a Mg<sub>3</sub>RhPt<sub>2</sub>(10-10) slab (space group P-3m1, #164) (7.6 Å slab) was studied in SevenNet-0 (machine-learned potential), where its surface energy equals 1.6 J/m2.